Formula	Space group	Case	Functional	Remark	Result
NbSe₂	-	2D sheet, +1% biaxial strain in its plane	r2SCAN	-	wavenumber of the lowest-lying optical phonon at the Brillouin zone centre (negative if imaginary) 126.8 cm⁻¹
rhombohedral RuCo₂NiSi₄	R3̄m, rhombohedral	-1.2% uniaxial strain along [11-20]	MACE-MPA-0 (machine-learned potential)	-	strain-induced change in total energy 0.584 meV per atom; uniaxial tensile stress (negative in compression) -1.374 GPa
high quartz (SiO₂)	-	+3% biaxial strain in the (10-10) plane, other dimensions held	PBEsol	doubtful	hole conductivity effective mass (directional harmonic mean) 2.779 m0
tetragonal HfOF₂	P4/mmm, tetragonal	at 3 GPa	GW (G₀W₀@LDA)	-	calculated E_gap 6.85 eV
orthorhombic La₂WO₆	P2₁2₁2₁, orthorhombic	-1% uniaxial strain along [010]	r2SCAN	-	strain-induced change in total energy 0.639 meV per atom; uniaxial tensile stress (negative in compression) -1.248 GPa
tetragonal ScGeSe₂I	I4̄m2, tetragonal	-	MACE-MPA-0 (machine-learned potential)	without LO-TO splitting	highest optical phonon frequency at Γ 242 cm⁻¹
Hf2TiMoO8	P2	-	PBEsol	-	E_form -3.00 eV/atom
rhombohedral Mn₂HfTiO₆	R3, rhombohedral	+1% biaxial strain in the (0001) plane, other dimensions held	LDA	-	maximum spin magnetic moment on a single atom 4.108 μ_B; strain-induced change in total energy 2.478 meV per atom; mean biaxial stress (tension positive) 4.174 GPa
rhombohedral MgGePAs	R3m, rhombohedral	-	vdW-DF-cx	doubtful: it includes the strain energy of another functional's geometry	E_form -0.08 eV/atom
ZrSnS4	P3m1	+3% shear strain between [1-100] and [0001]	HSE06@PBE	-	calculated direct band gap 2.493 eV
rhombohedral CuMo₃	R3̄m, rhombohedral	-	vdW-DF-cx	doubtful: it includes the strain energy of another functional's geometry	E_form 0.41 eV/atom
hcp Au	-	-	TPSS	-	electronic DOS in a window of about ±0.2 eV centered on the Fermi energy 0.304 states/eV per atom; mean Fermi velocity ⟨vF⟩ 12.96 10⁵ m/s
tetragonal In₂PAs	P4̄m2, tetragonal	-	PBE	-	unit-cell edge length a 4.284 angstrom; cell parameter along the c axis 6.062 angstrom; ρ_calc 5.007 g/cm³; average nearest-neighbor distance 2.610 angstrom; smallest first-neighbour distance of phosphorus 2.595 angstrom; distance from P to its farthest first-shell neighbor 2.595 angstrom
trigonal BaSr₂Zr₃O₉	P3̄m1, trigonal	-	PBEsol	doubtful: it includes the strain energy of another functional's geometry	E_form -3.38 eV/atom
tetragonal KBr₂Cl	P4/mmm, tetragonal	-	PBEsol	-	E_form -1.08 eV/atom
CdGeCl₆	-	2D sheet	WC	-	calculated E_gap 2.65 eV